{"formula": "monoclinic Ta4Nb4Ru(40-3) surface", "sg": "C2/m", "xc": "r2SCAN", "work function φ [eV]": 4.62}
{"formula": "ZrV5C6", "sg": "C2/m", "case": "(131) surface", "xc": "r2SCAN", "work function φ [eV]": 3.87}
{"formula": "trigonal Co2Ga2Ge(02-21) surface", "sg": "P-3m1", "case": "non-spin-polarized", "xc": "r²SCAN+rVV10", "work function φ [eV]": 4.68}
{"formula": "HfTi2", "sg": "P6/mmm", "case": "(11-21) surface", "xc": "r2SCAN", "work function φ [eV]": 3.45}
{"formula": "Hf6CO2", "sg": "P-31m", "case": "(0001) surface", "xc": "r2SCAN", "work function φ [eV]": 3.99}
{"formula": "trigonal Hf2Zr6N(02-21) surface", "sg": "P-3m1", "xc": "r2SCAN", "work function φ [eV]": 3.80}
{"formula": "Co2PdNb4Se12", "sg": "C2/m", "case": "(40-1) surface, no spin", "xc": "r²SCAN+rVV10", "work function φ [eV]": 5.45}
{"formula": "tetragonal LiRh2Si2(100) surface", "sg": "P4/mbm", "xc": "r2SCAN", "work function φ [eV]": 3.61}
{"formula": "orthorhombic Sc5Rh2Ga4(130) surface", "sg": "Pbam", "xc": "r2SCAN", "work function φ [eV]": 3.68}
{"formula": "orthorhombic Ti2Si3(113) surface", "sg": "Pmmn", "xc": "r2SCAN", "work function φ [eV]": 4.23}
{"formula": "NiCu3", "sg": "Pm-3m", "case": "(211) surface, no spin", "xc": "r2SCAN", "work function φ [eV]": 4.66}
{"formula": "Sm2Co5Ga2", "sg": "R-3m", "case": "(0001) surface", "xc": "r2SCAN", "work function φ [eV]": 2.49}
{"formula": "cubic In(331) surface", "sg": "Fm-3m", "observed": "In (phase not stated): work function 4.12 eV (polycrystal or average over low-index faces)", "xc": "r2SCAN", "work function φ [eV]": 3.96}
{"formula": "orthorhombic GdNiSi2(131) surface", "sg": "Cmcm", "xc": "r2SCAN", "work function φ [eV]": 3.97}
{"formula": "TaNbO4", "sg": "I41/a", "case": "(100) surface", "xc": "r2SCAN", "work function φ [eV]": 3.62}
{"formula": "Sc5Sn3", "sg": "P63/mcm", "case": "(0001) surface", "xc": "r²SCAN+rVV10", "work function φ [eV]": 2.97}
{"formula": "monoclinic Co7Pt3(100) surface", "sg": "C2/m", "xc": "r²SCAN+rVV10", "work function φ [eV]": 4.74}
{"formula": "cubic Pd7Ge(110) surface", "sg": "Fm-3m", "xc": "RPBE", "work function φ [eV]": 4.57}
{"formula": "triclinic Co13Ir2(212) surface", "sg": "P-1", "xc": "r2SCAN", "work function φ [eV]": 5.13}
{"formula": "cubic Ta2NbIr(211) surface", "sg": "Fm-3m", "xc": "r2SCAN", "work function φ [eV]": 3.94}
{"formula": "delafossite CoPtO2(01-12) surface", "case": "non-spin-polarized", "xc": "r2SCAN", "work function φ [eV]": 4.99}
{"formula": "monoclinic Pd5S2(100) surface", "sg": "C2/c", "xc": "RPBE", "work function φ [eV]": 5.04}
{"formula": "tetragonal Ni6InSi(113) surface", "sg": "P4/mmm", "xc": "r2SCAN", "work function φ [eV]": 4.64}
{"formula": "rhombohedral CaCu2Al(10-11) surface", "sg": "R-3m", "xc": "r2SCAN", "work function φ [eV]": 2.66}
{"formula": "cubic Nb6RuZn(312) surface", "sg": "Pm-3", "xc": "r2SCAN", "work function φ [eV]": 3.86}
{"formula": "BaAgTe2", "sg": "P4/nmm", "case": "(102) surface", "xc": "r2SCAN", "work function φ [eV]": 3.49}
{"formula": "monoclinic Sc6AsSe5(10-1) surface", "sg": "C2/m", "xc": "PBEsol", "work function φ [eV]": 3.28}
{"formula": "monoclinic HfZrC(31-1) surface", "sg": "C2/m", "xc": "r2SCAN", "work function φ [eV]": 3.62}
{"formula": "Sc3SnN2", "sg": "P63/mmc", "case": "(10-10) surface", "xc": "r2SCAN", "work function φ [eV]": 3.07}
{"formula": "tetragonal Zr4PdCd(001) surface", "sg": "P4/mmm", "xc": "r2SCAN", "work function φ [eV]": 3.92}
{"formula": "tetragonal Cu5Au7(106) surface", "sg": "P4/mmm", "xc": "r2SCAN", "work function φ [eV]": 4.99}
{"formula": "monoclinic Sc5Ru(101) surface", "sg": "C2/m", "xc": "r²SCAN+rVV10", "work function φ [eV]": 3.50}